DFT results

| Formula | Space group | Method | Result |
|---|---|---|---|
| PTe2O7 | Pca21 | r2SCAN meta-GGA | per-atom electron population of the occupied O(2p) states 4.9; occupied O 2p band center relative to the valence band maximum -3.45 eV |
| La3MgN | Cmmm | r2SCAN+rVV10 | per-atom electron population of the occupied La(5d) states 2.1; DOS-weighted average of E − EF over occupied La 5d states -1.30 eV; per-atom electron population of the occupied La(4f) states 0.1; DOS-weighted average of E − EF over occupied La 4f states -1.68 eV; per-atom electron population of the occupied N(2p) states 3.9; DOS-weighted average of E − EF over occupied N 2p states -3.00 eV |
| TlAgO(SeO4) | C2/c | r2SCAN meta-GGA | per-atom electron population of the occupied Tl(6s) states 0.9; occupied Tl 6s band center relative to the valence band maximum -5.53 eV; per-atom electron population of the occupied Tl(6p) states 0.7; occupied Tl 6p band center relative to the valence band maximum -4.32 eV; per-atom electron population of the occupied Ag(4d) states 9.9; occupied Ag 4d band center relative to the valence band maximum -0.98 eV |
| MnRh2Pt | I-4m2 | r2SCAN meta-GGA | per-atom electron population of the occupied Mn(3d) states 5.5; DOS-weighted average of E − EF over occupied Mn 3d states -2.92 eV; per-atom electron population of the occupied Rh(4d) states 8.3; DOS-weighted average of E − EF over occupied Rh 4d states -2.73 eV; per-atom electron population of the occupied Pt(5d) states 8.9; DOS-weighted average of E − EF over occupied Pt 5d states -3.79 eV |
| C18H10Cl2N4O4 | P-1 | r2SCAN+rVV10 | per-atom electron population of the occupied N(2p) states 3.6; occupied N 2p band center relative to the valence band maximum -3.67 eV; per-atom electron population of the occupied Cl(3p) states 5.1; occupied Cl 3p band center relative to the valence band maximum -3.26 eV |
| NbIr5 | Cmmm | r2SCAN meta-GGA | per-atom electron population of the occupied Nb(4d) states 4.1; DOS-weighted average of E − EF over occupied Nb 4d states -3.70 eV; per-atom electron population of the occupied Ir(5d) states 7.9; DOS-weighted average of E − EF over occupied Ir 5d states -3.59 eV |
| K9Fe2S7 | P213 | r2SCAN+rVV10 | per-atom electron population of the occupied K(3p) states 6.0; occupied K 3p band center relative to the valence band maximum -13.88 eV; per-atom electron population of the occupied Fe(3d) states 6.3; occupied Fe 3d band center relative to the valence band maximum -3.26 eV; per-atom electron population of the occupied S(3p) states 5.2; occupied S 3p band center relative to the valence band maximum -1.85 eV |
| Pr6Si4S17 | P-1 | r2SCAN meta-GGA | per-atom electron population of the occupied Pr(5d) states 1.7; per-atom electron population of the occupied Si(3p) states 2.2; per-atom electron population of the occupied S(3p) states 4.7; occupied S 3p band center relative to the valence band maximum -2.06 eV |
| V12CrGa3 | Pmmm | r2SCAN meta-GGA | per-atom electron population of the occupied V(3d) states 4.0; DOS-weighted average of E − EF over occupied V 3d states -1.51 eV; per-atom electron population of the occupied Cr(3d) states 5.1; DOS-weighted average of E − EF over occupied Cr 3d states -1.86 eV; per-atom electron population of the occupied Ga(4s) states 1.2; DOS-weighted average of E − EF over occupied Ga 4s states -7.31 eV |
| La4Rh3 | I-43d | r2SCAN meta-GGA | per-atom electron population of the occupied La(5d) states 2.1; DOS-weighted average of E − EF over occupied La 5d states -2.09 eV; per-atom electron population of the occupied La(4f) states 0.2; DOS-weighted average of E − EF over occupied La 4f states -1.94 eV; per-atom electron population of the occupied Rh(4d) states 8.4; DOS-weighted average of E − EF over occupied Rh 4d states -2.32 eV |
| Cs2TlCrBr6 | Fm-3m | r2SCAN+U+rVV10 | per-atom electron population of the occupied Cs(5p) states 6.0; occupied Cs 5p band center relative to the valence band maximum -7.11 eV; per-atom electron population of the occupied Tl(6s) states 1.9; occupied Tl 6s band center relative to the valence band maximum -3.43 eV; per-atom electron population of the occupied Tl(6p) states 1.0; per-atom electron population of the occupied Cr(3d) states 4.6 |
| NiCuGaAl | F-43m | r2SCAN meta-GGA | per-atom electron population of the occupied Ga(4p) states 2.6; DOS-weighted average of E − EF over occupied Ga 4p states -4.68 eV; per-atom electron population of the occupied Al(3p) states 2.4; DOS-weighted average of E − EF over occupied Al 3p states -4.89 eV |
| Y5ScIr6 | Cmmm | r2SCAN meta-GGA | per-atom electron population of the occupied Y(4d) states 2.1; DOS-weighted average of E − EF over occupied Y 4d states -2.90 eV; per-atom electron population of the occupied Sc(3d) states 1.7; DOS-weighted average of E − EF over occupied Sc 3d states -2.63 eV; per-atom electron population of the occupied Ir(5d) states 8.1; DOS-weighted average of E − EF over occupied Ir 5d states -2.59 eV |
| Co3InSn2 | P6/mmm | r2SCAN meta-GGA | per-atom electron population of the occupied Co(3d) states 7.9; DOS-weighted average of E − EF over occupied Co 3d states -1.84 eV; per-atom electron population of the occupied In(5s) states 1.4; DOS-weighted average of E − EF over occupied In 5s states -5.51 eV; per-atom electron population of the occupied In(5p) states 2.1; DOS-weighted average of E − EF over occupied In 5p states -3.01 eV |
| LiMnI3 | C2/m | r2SCAN+U+rVV10 | per-atom electron population of the occupied Mn(3d) states 5.3; occupied Mn 3d band center relative to the valence band maximum -3.60 eV; per-atom electron population of the occupied I(5p) states 5.6; occupied I 5p band center relative to the valence band maximum -1.50 eV |
| AuVTe4 | P2/m | r2SCAN+rVV10 | per-atom electron population of the occupied Te(5p) states 4.3; DOS-weighted average of E − EF over occupied Te 5p states -3.01 eV |